Task: estimate the r2SCAN result for BaPtV2O8 (C2/m).
Answer: hydrostatic pressure coefficient of the energy gap 18.0 meV/GPa, calculated hydrostatic deformation potential of the gap (dE_g/dlnV) -0.84 eV, calculated direct band gap deformation potential ∂Eg,dir/∂ln V -0.97 eV and bulk modulus (K) 46.8 GPa

Task: estimate the r2SCAN+rVV10 result for AgZn2GaTe4 (I-42m).
Answer: hydrostatic pressure coefficient of the energy gap 88.7 meV/GPa, calculated hydrostatic deformation potential of the gap (dE_g/dlnV) -4.53 eV, calculated direct band gap deformation potential ∂Eg,dir/∂ln V -4.53 eV and bulk modulus (K) 51.1 GPa

Task: estimate the r2SCAN+rVV10 result for Ba5WN5 (C2/m).
Answer: hydrostatic pressure coefficient of the energy gap 13.6 meV/GPa, calculated hydrostatic deformation potential of the gap (dE_g/dlnV) -0.44 eV, calculated direct band gap deformation potential ∂Eg,dir/∂ln V -0.62 eV and bulk modulus (K) 32.5 GPa

Q: What does r2SCAN give for Ba2MgB6O12 (R-3)?
A: The hydrostatic pressure coefficient of the energy gap is 98.5 meV/GPa, the calculated hydrostatic deformation potential of the gap (dE_g/dlnV) is -6.12 eV and the bulk modulus (K) is 62.1 GPa.

Task: estimate the r2SCAN+rVV10 result for BaBi2F12 (P1, no. 1).
Answer: hydrostatic pressure coefficient of the energy gap -2.6 meV/GPa, calculated hydrostatic deformation potential of the gap (dE_g/dlnV) 0.06 eV, calculated direct band gap deformation potential ∂Eg,dir/∂ln V -0.27 eV and bulk modulus (K) 21.5 GPa

Q: What does r2SCAN give for Ba3Mo2O9 (R-3c, no. 167)?
A: The hydrostatic pressure coefficient of the energy gap is 7.0 meV/GPa, the calculated hydrostatic deformation potential of the gap (dE_g/dlnV) is -0.53 eV, the calculated direct band gap deformation potential ∂Eg,dir/∂ln V is -0.50 eV and the bulk modulus (K) is 75.9 GPa.

Task: estimate the r2SCAN result for Zn2GeSiN4 (P2_1, no. 4).
Answer: hydrostatic pressure coefficient of the energy gap 32.1 meV/GPa, calculated hydrostatic deformation potential of the gap (dE_g/dlnV) -6.40 eV, calculated direct band gap deformation potential ∂Eg,dir/∂ln V -6.40 eV and bulk modulus (K) 200 GPa

Task: estimate the r2SCAN result for Ti2Fe2RhIrAl2 (P-4m2).
Answer: hydrostatic pressure coefficient of the energy gap 2.2 meV/GPa, calculated hydrostatic deformation potential of the gap (dE_g/dlnV) -0.48 eV, calculated direct band gap deformation potential ∂Eg,dir/∂ln V -0.49 eV and bulk modulus (K) 221 GPa

Task: estimate the r2SCAN+rVV10 result for Cs2PbNb6Cl18 (R-3, no. 148).
Answer: hydrostatic pressure coefficient of the energy gap -4.5 meV/GPa, calculated hydrostatic deformation potential of the gap (dE_g/dlnV) 0.12 eV, calculated direct band gap deformation potential ∂Eg,dir/∂ln V -0.18 eV and bulk modulus (K) 26.8 GPa

Q: What does r2SCAN+U give for Zn2CrTa2O8 (C2/c, no. 15)?
A: The hydrostatic pressure coefficient of the energy gap is -42.8 meV/GPa, the calculated hydrostatic deformation potential of the gap (dE_g/dlnV) is 5.84 eV, the calculated direct band gap deformation potential ∂Eg,dir/∂ln V is 5.83 eV, the d ln M/d ln V is 0.21 and the bulk modulus (K) is 136 GPa.

Task: estimate the r2SCAN result for BaSbAsO6 (P312, no. 149).
Answer: hydrostatic pressure coefficient of the energy gap 55.7 meV/GPa, calculated hydrostatic deformation potential of the gap (dE_g/dlnV) -5.58 eV, calculated direct band gap deformation potential ∂Eg,dir/∂ln V -5.92 eV and bulk modulus (K) 100 GPa

Q: What does r2SCAN+rVV10 give for Ba3AlSe4Cl (Pnma, no. 62)?
A: The hydrostatic pressure coefficient of the energy gap is 1.9 meV/GPa, the calculated hydrostatic deformation potential of the gap (dE_g/dlnV) is -0.07 eV, the calculated direct band gap deformation potential ∂Eg,dir/∂ln V is -0.26 eV and the bulk modulus (K) is 39.1 GPa.

Task: estimate the r2SCAN+U result for MgTiW(PO4)3 (Cc, no. 9).
Answer: hydrostatic pressure coefficient of the energy gap -7.4 meV/GPa, calculated hydrostatic deformation potential of the gap (dE_g/dlnV) 0.95 eV, calculated direct band gap deformation potential ∂Eg,dir/∂ln V 0.88 eV, d ln M/d ln V 0.12 and bulk modulus (K) 128 GPa

Q: What does r2SCAN give for MgInTiS4 (Imma, no. 74)?
A: The hydrostatic pressure coefficient of the energy gap is -16.0 meV/GPa, the calculated hydrostatic deformation potential of the gap (dE_g/dlnV) is 1.22 eV, the calculated direct band gap deformation potential ∂Eg,dir/∂ln V is 0.09 eV, the d ln M/d ln V is 0.51 and the bulk modulus (K) is 76.3 GPa.

Q: What does r2SCAN+rVV10 give for C4H6CdClN2O4P (P-1, no. 2)?
A: The hydrostatic pressure coefficient of the energy gap is -63.6 meV/GPa, the calculated hydrostatic deformation potential of the gap (dE_g/dlnV) is 1.51 eV and the bulk modulus (K) is 23.8 GPa.

Q: What does r2SCAN+rVV10 give for Y7CoI12 (R-3, no. 148)?
A: The hydrostatic pressure coefficient of the energy gap is -111 meV/GPa, the calculated hydrostatic deformation potential of the gap (dE_g/dlnV) is 2.40 eV, the calculated direct band gap deformation potential ∂Eg,dir/∂ln V is 2.29 eV and the bulk modulus (K) is 21.6 GPa.

Q: What does r2SCAN give for SrAg2HfF8 (Pmmm, no. 47)?
A: The hydrostatic pressure coefficient of the energy gap is -7.6 meV/GPa, the calculated hydrostatic deformation potential of the gap (dE_g/dlnV) is 0.55 eV, the calculated direct band gap deformation potential ∂Eg,dir/∂ln V is 0.63 eV and the bulk modulus (K) is 72.9 GPa.

Q: What does r2SCAN+rVV10 give for PbSe3 (P21/m)?
A: The hydrostatic pressure coefficient of the energy gap is -82.4 meV/GPa, the calculated hydrostatic deformation potential of the gap (dE_g/dlnV) is 1.52 eV, the calculated direct band gap deformation potential ∂Eg,dir/∂ln V is 1.81 eV and the bulk modulus (K) is 18.4 GPa.

Task: estimate the r2SCAN+rVV10 result for C7H7CaNO6 (C2/c, no. 15).
Answer: hydrostatic pressure coefficient of the energy gap -108 meV/GPa, calculated hydrostatic deformation potential of the gap (dE_g/dlnV) 1.69 eV, calculated direct band gap deformation potential ∂Eg,dir/∂ln V 1.33 eV and bulk modulus (K) 15.6 GPa

Q: What does r2SCAN give for MgPdTeO6 (P-31c)?
A: The hydrostatic pressure coefficient of the energy gap is 8.0 meV/GPa, the calculated hydrostatic deformation potential of the gap (dE_g/dlnV) is -0.98 eV, the calculated direct band gap deformation potential ∂Eg,dir/∂ln V is -0.96 eV and the bulk modulus (K) is 122 GPa.

Task: estimate the r2SCAN result for MgPt(BO3)2 (R-3, no. 148).
Answer: hydrostatic pressure coefficient of the energy gap 10.9 meV/GPa, calculated hydrostatic deformation potential of the gap (dE_g/dlnV) -1.70 eV, calculated direct band gap deformation potential ∂Eg,dir/∂ln V -2.60 eV and bulk modulus (K) 157 GPa

Task: estimate the r2SCAN result for RbTlF4 (Pbcm, no. 57).
Answer: hydrostatic pressure coefficient of the energy gap 26.6 meV/GPa, calculated hydrostatic deformation potential of the gap (dE_g/dlnV) -0.92 eV, calculated direct band gap deformation potential ∂Eg,dir/∂ln V -0.96 eV and bulk modulus (K) 34.5 GPa

Task: estimate the r2SCAN result for Ag2HgSiO4 (Fmm2, no. 42).
Answer: hydrostatic pressure coefficient of the energy gap 5.9 meV/GPa, calculated hydrostatic deformation potential of the gap (dE_g/dlnV) -0.52 eV, calculated direct band gap deformation potential ∂Eg,dir/∂ln V -2.32 eV and bulk modulus (K) 88.2 GPa

Q: What does r2SCAN+rVV10 give for inverse perovskite Sr3GeO (Pnma, no. 62)?
A: The hydrostatic pressure coefficient of the energy gap is -48.3 meV/GPa, the calculated hydrostatic deformation potential of the gap (dE_g/dlnV) is 2.46 eV, the calculated direct band gap deformation potential ∂Eg,dir/∂ln V is 2.46 eV and the bulk modulus (K) is 50.9 GPa.